hydrolytic cleavage of the silicon–nitrogen bond of the SiCN model compound SiF$_3$-NHCH$_3$ by H2O in an aqueous medium (in neat water with 3 additional explicit waters, associative route) was studied in r2SCAN-D4/SMD//B3LYP-D4 (remark: this method missed its lab check; the change with temperature is unreliable; ωB97M-V's Si-N barriers are far below those from measured etch rates), where its common logarithm of the transition-state theory (TST) rate per bond per second in pure water at 80 °C equals 6.1 and its common logarithm of the transition-state theory (TST) rate per bond per second in pure water at 160 °C equals 7.5.
Within PBE0-D3(BJ)/SMD//B3LYP-D4, the Ge–Si bond-breaking reaction in the etching of SiGe by aqueous OH⁻ with N(CH$_3$)$_4$⁺, modeled by the GeH$_2$(OH)-SiH$_3$ cluster (1 M pre-complexed etchant, +3 explicit H2O, associative route) (remark: this method missed its lab check; the change with temperature is unreliable; ωB97M-V's barriers for Ge and SiGe are far above those from measured etch rates) is found to have a log₁₀(k$_{TST}$/s⁻¹) per bond (80 °C, [preassociated etchant] = 1 M) of -1.3.
Within LC-ωPBE-D3(BJ)/SMD//B3LYP-D4, aqueous acid attack by H$_3$O⁺ on cluster-modeled low-k organosilicate (Si(OH)$_3$-CH$_3$) with hydrolytic Si-C bond rupture (1 M etchant, +6 explicit H2O, dissociative route) (remark: this method missed its lab check; the change with temperature is unreliable; probably too high, as the hydronium must stay beside the bond) is found to have a log10 of the reaction rate per bond in 1/s from the Eyring equation at 80 °C with 1 M etchant of -14.7 and a log10 of the reaction rate per bond in 1/s from the Eyring equation at 160 °C with 1 M etchant of -11.4.
Within PBE0-D3(BJ)/SMD//B3LYP-D4, the rupture of the Zr–N linkage of ZrF$_3$-NHZr(OH)$_3$, a molecular model of the oxidised zirconium nitride surface, by the F⁻ anion in aqueous medium (extra explicit waters: 3, etchant: 1 M, path: new group binds to the metal first) (remark: this method missed its lab check; the change with temperature is unreliable; the metal has fewer neighbors than in many solids, so may react far more easily than its film; the metal may hold too few waters; ωB97M-V's barriers on metals are below measured ones; forms with a further bridge, which can be much lower, were left out) is found to have a log10 of the reaction rate per bond in 1/s from the Eyring equation at 80 °C with 1 M etchant of 2.3.
Within r2SCAN-D4/SMD//B3LYP-D4, the cleavage of the Si–O bond by H$_3$PO$_4$ in water for the Si(OH)$_3$-OSiH$_3$ cluster model of SiO$_2$ (associative path, 1 extra explicit water, 1 M etchant) (remark: this method missed its lab check; the change with temperature is unreliable) is found to have a log10 of the reaction rate per bond in 1/s from the Eyring equation at 80 °C with 1 M etchant of 1.4 and a log10 of the reaction rate per bond in 1/s from the Eyring equation at 160 °C with 1 M etchant of 1.5.
acid-mediated hydrolysis of the silicon–chlorine bond by aqueous H$_3$O⁺ on a halogen-etched silicon surface modeled as a Si(SiH$_3$)$_3$–Cl cluster (with 6 extra water molecules treated explicitly, 1 mol L⁻¹ etchant, direct pathway involving no adduct) was studied in ωB97M-V/C-PCM//B3LYP-D4 (remark: this method missed its lab check; the change with temperature is unreliable; probably too high, as the hydronium must stay beside the bond), where its log10 of the reaction rate per bond in 1/s from the Eyring equation at 80 °C with 1 M etchant equals 2.3 and its log10 of the reaction rate per bond in 1/s from the Eyring equation at 160 °C with 1 M etchant equals 2.5.
Within PBE0-D3(BJ)/SMD//B3LYP-D4, the aqueous cleavage of the Si-C bond of Si(OH)2-CH2 in the ring Si(OH)2CH2(SiH2CH2) (a cluster model of SiC or SiCO) by water (3 further explicit waters, in pure water, direct path with no adduct) (remark: this method missed its lab check; the change with temperature is unreliable) is found to have a common logarithm of the transition-state theory (TST) rate per bond per second in pure water at 80 °C of -6.3 and a common logarithm of the transition-state theory (TST) rate per bond per second in pure water at 160 °C of -4.5.
F⁻/NH$_4$⁺ attack on the Si–O bond of Si(NH$_2$)(OH)$_2$–OSiH$_3$ (SiON cluster model) in water (1 M pre-complexed etchant, +3 explicit H2O, associative route) was studied in PBE0-D3(BJ)/SMD//B3LYP-D4 (remark: this method missed its lab check; the change with temperature is unreliable), where its log₁₀(k$_{TST}$/s⁻¹) per bond (80 °C, [preassociated etchant] = 1 M) equals 3.0.